Computed values

thermal ALD of CoSi on Co/Si-terminated CoSi(100) from CoH(PF3)4, then SiH4, then H2, doses: 10 Pa for 2 s then 100 Pa for 10 s then 100 Pa for 10 s, with 5 s purges by a mean-field microkinetic model on optB88-vdW//rev-vdW-DF2 (worse than guessing on published processes) (remark: this model missed its lab check; growth from the precursor alone may be false; some by-products' volatility is assumed; self-limited growth, off the film's composition, with solid SiP favoured) => net Co atom uptake per ALD cycle at 400 °C 0.24 atoms/nm², net Si atom uptake per ALD cycle at 400 °C 0.47 atoms/nm²
thermal ALD of CoSi2 on Si-terminated CoSi2(111) from Co(CO)3(NO), then SiH3N(CH3)2, doses: 10 Pa for 2 s then 100 Pa for 10 s, with 5 s purges by a mean-field microkinetic model on optB88-vdW//rev-vdW-DF2 (worse than guessing on published processes) (remark: this model missed its lab check; the model has no sink for the precursor's carbon, so any that stays limits growth; saturation is unsure, as dense layers rebuild the surface; no growth of CoSi2, with solid Si3N4 favoured; that may be false, as this functional puts deposition too far uphill) => net Co atom uptake per ALD cycle at 100 °C 0.00 atoms/nm², net Si atom uptake per ALD cycle at 100 °C 0.00 atoms/nm², net Co atom uptake per ALD cycle at 400 °C 0.00 atoms/nm², net Si atom uptake per ALD cycle at 400 °C 0.00 atoms/nm²